At the PBEsol level, a CsSrSbBr₆(11-20) slab (space group P312) (slab thickness = 3.8 Å) (remark: doubtful: the cells may differ in a second way, such as a distortion that only some of them made, so their differences needn't come from the stated change) shows an electron affinity χ of 4.01 eV. At the PBEsol level, a MgY₂HfO₆(010) slab (space group P2₁/c) (slab thickness = 8.5 Å) shows an electron affinity χ of 2.62 eV. At the HSE06 level, a PbGe₂F₆(010) slab (space group C2/m) (slab thickness = 6.9 Å) (remark: doubtful: the cells may differ in a second way, such as a distortion that only some of them made, so their differences needn't come from the stated change) shows an electron affinity χ of 1.96 eV. At the PBEsol level, a CsOsNO₃(010) slab (space group Pnma) (slab thickness = 3.6 Å) shows an electron affinity χ of 3.55 eV.